{"formula": "Ba4 Ge9 Sn3", "sg": "Cm", "case": "-1.6% [001] uniaxial strain", "xc": "PET-OMat-S (machine-learned potential)", "energy relative to the unstrained cell [meV/atom]": 1.383, "uniaxial stress, positive in tension [GPa]": -1.005}
{"formula": "La4 N2 O3", "sg": "C2/m", "case": "under biaxial strain of +1.6% in the (001) plane", "xc": "DFT (PBEsol)", "energy relative to the unstrained cell [meV/atom]": 4.009, "mean in-plane stress, positive in tension [GPa]": 2.186}
{"formula": "Mo2 S1 Se2 Te1", "sg": "P3m1", "case": "under biaxial strain of +3% in the (0001) plane", "xc": "rev-vdW-DF2", "energy relative to the unstrained cell [meV/atom]": 22.47, "mean in-plane stress, positive in tension [GPa]": 5.583}
{"formula": "rock-salt CaO", "sg": "Fm-3m", "case": "-1.2% uniaxial strain along [110]", "xc": "rigid-ion Morse (force field)", "energy relative to the unstrained cell [meV/atom]": 0.866, "uniaxial stress, positive in tension [GPa]": -1.695}